Computed values

crystal & space group & system & theory & result \\
\hline
Cd$_8$Se$_5$Te$_3$ & P3m1 & -3% biaxial strain parallel to (0001) & Stillinger-Weber (force field) & strain energy 16.34 meV per atom; average in-plane normal stress (+ tensile, − compressive) -2.975 GPa \\
RbNaHI & P4mm & +2% uniaxial strain along [001] & PBE+D3(BJ) & strain energy 0.868 meV per atom; applied uniaxial stress (σ > 0 for tension) 0.523 GPa \\